Simulation summary

Crystal; System; Method; Remark; Result
antipolar o-ZrO2 (Pbca) with 6.25% Gd cation substitution compensated by 1.56% vacancies on the O sublattice; clamped to the polar phase's (111) plane at +3% biaxial strain, in its own lowest orientation, one quasi-random Zr30Gd2O63 cell; r²SCAN; not checked against measurements; "shortest edge of the pseudocubic cell 5.165 Å; middle edge of the pseudocubic cell 5.167 Å; longest edge of the pseudocubic cell 5.339 Å"
a single Ni adatom on bare AlN(10-10); -; transition-state theory on rev-vdW-DF2 with r2SCAN+rVV10's prefactor; "the same calculation in r2SCAN+rVV10 missed its lab check on barriers; functionals disagree on its spin"; "rate per path of hopping in the easiest direction (25 °C) 1.7e+06 s⁻¹; rate per path of hopping in the easiest direction (100 °C) 3.2e+07 s⁻¹; rate per path of hopping in the easiest direction (250 °C) 9.2e+08 s⁻¹; rate per path of hopping in the easiest direction (400 °C) 6e+09 s⁻¹"
amorphous In-Ga-Zn oxide (In:Ga:Zn = 2:1:2); "O atom (bonded to 2 In and 1 Zn; 3.64 Å from the defect) at interstitial H (charge +1; as a hydroxyl; nearest metals In at 2.5 Å, In at 2.7 Å, In at 2.8 Å, Zn at 2.8 Å and In at 2.9 Å)"; r²SCAN; "not checked against measurements; a learned potential made the glass; includes a lasting rearrangement of the glass; without the cell's charged background, about 0.2 eV higher per unit of positive charge; with the core hole its sign may differ"; "initial-state O 1s binding-energy shift (relative to its element's mean in the defect-free film) -0.11 eV; initial-state O 1s binding-energy shift (relative to the same atom without the defect) 0.06 eV"
vapor-phase ligand metathesis of Nb(CH3)3Cl2 with AlH3 giving NbH(CH3)2Cl2 and AlH2(CH3); -; ωB97M-V//ωB97X-D3(BJ); "not checked against measurements; the saddle lies below the separated products"; activation enthalpy at 298 K (from separated reactants, singlet path) -54.9 kJ/mol